Computed values

Pb5Se3Te2 [No. 71], under 2 GPa by r2SCAN+rVV10 -> volume 30 Å³/atom
WTlOBr4 [No. 12] by r2SCAN+rVV10 -> lattice constant a 12.97 Å, lattice constant b 3.782 Å, lattice constant c 7.774 Å, density 6.636 g/cm³, mean distance to the nearest neighbour 2.449 Å, β of the conventional cell 108.2 °